Task: estimate the PBEsol on HSE06 geometries result for a La–W defect pair (La$_{\mathrm{Zr}}$–W$_{\mathrm{Hf}}$) in ordered Hf$_{0.5}$Zr$_{0.5}$O$_{2}$ (#7) (polar orthorhombic phase, Hf and Zr in alternate (001) planes, charge -3, spin 1, about C1 symmetry, nucleus: Hf with 7 O at 2.06 to 2.24 Å, 3.34 Å from the atom with the most spin) (remark: hardly checked against measurements for such a metal; the isotropic part lacks core polarization).
Answer: isotropic ¹⁷⁷Hf hyperfine coupling a -1.18 MHz and axial ¹⁷⁷Hf hyperfine coupling b (A∥ = a + 2b) 0.78 MHz

Task: estimate the HSE06 result for Lu on Hf's site next to Si on Hf's site in monoclinic HfO2 (P21/c) (charge 0, spin 1/2, about C1 symmetry, nucleus: Hf with 7 O at 2.02 to 2.32 Å, 2.11 Å from the atom with the most spin) (remark: a lower, rearranged state exists; the isotropic part lacks core polarization).
Answer: isotropic ¹⁷⁷Hf hyperfine coupling a -9.57 MHz and axial ¹⁷⁷Hf hyperfine coupling b (A∥ = a + 2b) 0.70 MHz